Within r2SCAN+rVV10, C9H6Br2Cl2N4O2 [P-1] is found to have a formation energy of -0.22 eV/atom.

Within r²SCAN, Mg2RhSi2 [C2/m] is found to have a formation energy of -0.50 eV/atom.

Within r2SCAN+rVV10, NbOF3 [Immm] is found to have a formation energy of -3.19 eV/atom.

LaPdPtIn [P6_3mc] was studied in r²SCAN, where its formation energy equals -0.96 eV/atom.

Within r²SCAN, Mg2Pd3In [P-3m1] is found to have a formation energy of -0.71 eV/atom.

Within r²SCAN, Sc2RhPt [P4/mmm] is found to have a formation energy of -1.18 eV/atom.

Ag6InO8Cl [Fm-3m] was studied in r²SCAN, where its formation energy equals -0.47 eV/atom.

Y3ScSe4 [Cmmm] was studied in r²SCAN, where its formation energy equals -1.95 eV/atom.

Pt3Cd2Ga [R-3m] was studied in r²SCAN, where its formation energy equals -0.51 eV/atom.

Co4Ni7Cu [P-3m1] was studied in r²SCAN, where its formation energy equals 0.01 eV/atom.

Y2RuZn3 [R-3m] was studied in r²SCAN, where its formation energy equals -0.41 eV/atom.

ReP4 [Pbca] was studied in r²SCAN, where its formation energy equals -0.40 eV/atom.

Within r²SCAN, Ti2V3Mn [R-3m] is found to have a formation energy of -0.04 eV/atom.

Within r2SCAN+U, Cu4PtO5 [P2/m] is found to have a formation energy of -0.76 eV/atom.

Within r²SCAN, TaPtGe [Pnma] is found to have a formation energy of -0.44 eV/atom.

Within r2SCAN+rVV10, C17H15NO4S [P-1] is found to have a formation energy of -0.19 eV/atom.

KBe2(BO3)F2 [R-3c] was studied in r²SCAN, where its formation energy equals -3.04 eV/atom.

La6BiSe3S2 [C2/m] was studied in r2SCAN+rVV10, where its formation energy equals -2.13 eV/atom.

MoPt6Ga [P4/mmm] was studied in r²SCAN, where its formation energy equals -0.35 eV/atom.

Within r²SCAN, Y4ZnInO [Cmcm] is found to have a formation energy of -1.16 eV/atom.

Sr2Au6ZnSn [C2/m] was studied in r²SCAN, where its formation energy equals -0.50 eV/atom.

Within r²SCAN, Tl2CaP4O12 [I-4] is found to have a formation energy of -2.34 eV/atom.

Ni3Cu [I4/mmm] was studied in r²SCAN, where its formation energy equals 0.04 eV/atom.

RbSrMnO4 [P2_12_12_1] was studied in r2SCAN+U, where its formation energy equals -2.22 eV/atom.

Within r²SCAN, Sr2Pd2Cu [C2/c] is found to have a formation energy of -0.48 eV/atom.

Ti4NbSiSb2 [I4/mcm] was studied in r²SCAN, where its formation energy equals -0.64 eV/atom.

Within r²SCAN, SrLa3VO8 [Cmcm] is found to have a formation energy of -3.45 eV/atom.

Within r²SCAN, Mg3RhGa4 [C2/m] is found to have a formation energy of -0.27 eV/atom.

Within r²SCAN, CrAs4 [C2/c] is found to have a formation energy of -0.11 eV/atom.

Within r²SCAN, Ca3ZnSi2 [Pnma] is found to have a formation energy of -0.49 eV/atom.

Within r²SCAN, YMnCoGe2 [I-4m2] is found to have a formation energy of -0.56 eV/atom.

Within r²SCAN, V2GaC [R-3m] is found to have a formation energy of -0.51 eV/atom.